PBEsol (partly with r²SCAN force constants) + T-matrix and Boltzmann transport gives a Be-on-C substitution in β-carborundum (q = +4, Be relaxed off-site to a vacancy–interstitial-like geometry, no electron–phonon scattering, defect density 1e20 cm⁻³) (remark: the same calculation in r2SCAN missed its lab check on dopants that give free carriers; the defect's scattering is probably a little low; from a small supercell, whose images affect the defect strongly) an average phonon-defect scattering rate at 2 THz of 0.38 ns⁻¹, an average phonon-defect scattering rate at 3 THz of 2.6 ns⁻¹, an average phonon-defect scattering rate at 4 THz of 14 ns⁻¹, an average phonon-defect scattering rate at 6 THz of 280 ns⁻¹, an average phonon-defect scattering rate at 8 THz of 140 ns⁻¹ and an average phonon-defect scattering rate at 12 THz of 140 ns⁻¹.
PBEsol (partly with r²SCAN force constants) + T-matrix and Boltzmann transport gives Nb on C's site in C in Fd-3m (charge +1, Nb relaxed off the site, no free-carrier scattering, 1e20 defects/cm³) (remark: the same calculation in r2SCAN missed its lab check on dopants that give free carriers; from a small supercell, whose images affect the defect strongly) an average phonon-defect scattering rate at 4 THz of 4.4 ns⁻¹, an average phonon-defect scattering rate at 6 THz of 100 ns⁻¹, an average phonon-defect scattering rate at 8 THz of 660 ns⁻¹, an average phonon-defect scattering rate at 12 THz of 96 ns⁻¹, an average phonon-defect scattering rate at 16 THz of 160 ns⁻¹ and an average phonon-defect scattering rate at 24 THz of 160 ns⁻¹.